Simulation summary

compound	system	functional	shortest bond from adsorbate Rh to surface Rh [Å]	shortest bond from adsorbate C to surface Rh [Å]	shortest bond from adsorbate Cl to surface Rh [Å]	longest Rh-C bond length within the adsorbate [Å]	longest C-O bond length within the adsorbate [Å]	Rh-Cl bond length within the adsorbate [Å]
RhCl(CO)2 adsorbed on Rh(211) precovered with 11.2 H per nm²	1.07 nm² cell	rev-vdW-DF2	2.69	2.06	2.42	2.13	1.18	2.42